According to DFT-PBEsol, RhSr$_{2}$NaO$_{6}$ (space group P2$_{1}$/c) (remark: the magnetic order is undecided) has a largest atomic moment of 0.68 μB, a magnetisation of 0.00 T, a size of the spin polarisation at Fermi level of 0.0 % and a lead of parallel spins over the best other order of 0.0 meV per magnetic atom. According to DFT-r2SCAN, Cs3Pd6S8 (space group Amm2) has a formation energy of -0.75 eV/atom. At the DFT-r2SCAN level, LiVO2 (space group P-6m2) (no spin) shows a volume of 8.2 Å³/atom. At the DFT-PBE level, BaPbF6 (space group R-3m) shows a formation energy of -2.69 eV/atom.